Simulation summary

We ran DFT-LDA on orthorhombic Ir₂CuPd in F222, No. 22 (remark: doubtful: it includes the strain energy of another functional's geometry) and found that its excess enthalpy over a mechanical mixture of I41/amd IrCu and I41/amd IrPd is -29.41 meV/atom.